{"compound": "Zn6CuMn", "space_group": "P4/mmm", "system": "(001) biaxial strain, ε = -1%", "method": "r2SCAN+rVV10", "remark": "doubtful", "strain energy per atom [meV atom⁻¹]": 0.423}
{"compound": "silver aluminum selenide", "space_group": "R-3m", "method": "PBEsol", "B_0 [GPa]": 62}
{"compound": "SnPtS2Se2", "space_group": "C2/m", "system": "+0.8% uniaxial strain along [001]", "method": "r2SCAN+D3(BJ)", "remark": "without LO-TO splitting", "maximum zone-center phonon frequency (no LO-TO splitting) [cm-1]": 324}
{"compound": "Ir2Ru", "space_group": "Cmcm", "method": "r2SCAN", "electron-phonon coupling constant λ": 0.587, "300 K electron mean free path [nm]": 4.996}
{"compound": "AlGaAsSb", "space_group": "Pmc2_1", "system": "(100) biaxial strain, ε = -0.5%", "method": "PET-MAD-S 1.6+D3(BJ) (machine-learned potential)", "remark": "without LO-TO splitting", "maximum zone-center phonon frequency (no LO-TO splitting) [cm-1]": 366}
{"compound": "WV", "space_group": "Cmmm", "method": "PBEsol+DMFT", "largest long-lived d-shell local moment in the paramagnetic state [μB]": 0.211, "max. d-shell μ_inst [μB]": 1.841, "ratio of the quasiparticle effective mass to the band mass": 1.199}
{"compound": "MgAs4O8", "space_group": "P-1", "method": "PBEsol", "remark": "doubtful: two programs disagree under PBEsol", "volume [Å³/atom]": 14.2}
{"compound": "ZnCoPtZr", "space_group": "I-4m2", "method": "HSE06", "net magnetization [Bohr magnetons per atom]": 0.25}
{"compound": "Pt4RuFe", "space_group": "Cmmm", "method": "AM05", "density of states N(E) averaged over approximately E_F ± 0.4 eV [states/eV per atom]": 1.000, "near-E_F spin polarization [%]": 4.35, "maximum site-projected spin moment [μB]": 2.933}
{"compound": "Sc3Na2KSe6", "space_group": "Cm", "method": "PBEsol", "calculated electronic band gap [eV]": 1.24}
{"compound": "Sr2Ag2PAs", "space_group": "Amm2", "method": "PBEsol", "volume [Å³/atom]": 23.3}
{"compound": "LiTlCl2", "space_group": "Cmcm", "method": "r2SCAN", "formation enthalpy [eV per atom]": -1.62}
{"compound": "Co2Zr2Ca", "space_group": "I4/mmm", "method": "PET-OMat-S (machine-learned potential)", "B_0 [GPa]": 85}
{"compound": "Ni2YGe2", "space_group": "I4/mmm", "method": "r2SCAN", "basal-plane resistivity due to electron-phonon scattering at 300 K [μΩ-cm]": 29.60, "ρ_c (phonon-limited, 300 K) [μΩ-cm]": 15.42, "electron-phonon coupling constant λ": 0.449, "300 K electron mean free path [nm]": 5.954}
{"compound": "Zn7CaO8", "space_group": "P3m1", "method": "r2SCAN", "volume [Å³/atom]": 12.4}
{"compound": "WMoPt2", "space_group": "Pmmm", "method": "PBEsol", "remark": "without LO-TO splitting", "maximum zone-center phonon frequency (no LO-TO splitting) [cm-1]": 202}
{"compound": "VClBr3", "space_group": "Pmn2_1", "method": "LDA", "density of states N(E) averaged over approximately E_F ± 0.2 eV [states/eV per atom]": 0.885, "near-E_F spin polarization [%]": 100, "maximum site-projected spin moment [μB]": 1.091}
{"compound": "InZn2AgSe4", "space_group": "I-42m", "method": "AM05", "volume [Å³/atom]": 25.0}
{"compound": "InScAlN3", "space_group": "C2/m", "method": "PBEsol", "formation enthalpy [eV per atom]": -0.96}
{"compound": "TlCu3O2", "space_group": "P-3m1", "method": "MACE-MPA-0 (machine-learned potential)", "elastic tensor component C44 [GPa]": 7.98, "Poisson's ratio (Hill)": 0.346, "speed of sound (longitudinal, polycrystalline) [km s⁻¹]": 2.293, "transverse sound velocity v_t of the polycrystalline aggregate [km s⁻¹]": 1.112, "elastic Debye temperature θ_D [K]": 143.0}
{"compound": "AlGaIn2P3As", "space_group": "Cm", "method": "HSE06", "volume [Å³/atom]": 23.6}
{"compound": "LuSb2O4Cl", "space_group": "P4/mmm", "method": "PBEsol", "elastic tensor component C13 [GPa]": 36.73, "elastic tensor component C33 [GPa]": 105.9, "elastic tensor component C44 [GPa]": 30.47, "Poisson's ratio (Hill)": 0.267, "speed of sound (longitudinal, polycrystalline) [km s⁻¹]": 4.638, "transverse sound velocity v_t of the polycrystalline aggregate [km s⁻¹]": 2.615}
{"compound": "KRbGa2F6", "space_group": "P1", "method": "r2SCAN", "crystallographic density D_x [g/cm³]": 3.472, "mean distance to the closest neighbouring atom [Å]": 2.004, "lattice constant a [Å]": 4.524, "b-axis lattice constant [Å]": 6.538, "lattice constant c [Å]": 6.629, "mean interatomic distance between rubidium and its 8 nearest neighbouring atoms [Å]": 2.883}
{"compound": "Sn2AsS", "space_group": "R-3m", "method": "optB86b-vdW", "remark": "doubtful", "avg. Fermi velocity v_F [10⁵ m/s]": 6.731}
{"compound": "AlAgIrMg", "space_group": "F-43m", "method": "MS1", "density of states N(E) averaged over approximately E_F ± 0.2 eV [states/eV per atom]": 0.337, "avg. Fermi velocity v_F [10⁵ m/s]": 8.770, "ħω_p (directional average) [eV]": 7.032, "ρ × λ (directional average) [10⁻¹⁶ Ω m²]": 9.739}
{"compound": "Ga2CuAgO4", "space_group": "P-6m2", "method": "PBEsol+U", "CBM effective mass [m0]": 0.35}
{"compound": "ZnNiY2", "space_group": "P4/mmm", "system": "with the lattice vectors of Y2AuZn", "method": "optB86b-vdW", "calculated electronic band gap [eV]": 0.00}
{"compound": "Ni3Sb", "space_group": "I4/mmm", "method": "WC", "density of states N(E) averaged over approximately E_F ± 0.2 eV [states/eV per atom]": 0.768, "avg. Fermi velocity v_F [10⁵ m/s]": 3.849}
{"compound": "CdSr2Se3", "space_group": "Immm", "method": "PBEsol", "CBM effective mass [m0]": 0.16}
{"compound": "IrNbTaTi", "space_group": "F-43m", "system": "-1.5% biaxial strain parallel to (001), zero out-of-plane strain", "method": "PBEsol", "calculated electronic band gap [eV]": 0.00}
{"compound": "SnMgPbS3", "space_group": "Imm2", "method": "MACE-MPA-0 (machine-learned potential)", "remark": "without LO-TO splitting", "maximum zone-center phonon frequency (no LO-TO splitting) [cm-1]": 239}
{"compound": "HgCdSeTe", "space_group": "R3m", "method": "PBE0", "calculated electronic band gap [eV]": 0.95}